At the r2SCAN level, Ge at the Σ5 (001) twist grain boundary in fcc Ir (one solute atom per 0.74 nm²) (remark: not checked against measurements) shows a free-surface segregation energy from a substitutional site in bulk Ir (negative if bound) (solute left where the cleavage finds it) of -2.08 eV.